Calculated properties

Ti6PdSb2 (space group P-62m) was studied in optB86b-vdW, where its cell volume per atom equals 18 A^3/atom.
Within SCAN, LaRu2Si2B (space group #123) is found to have a cell volume per atom of 15 A^3/atom.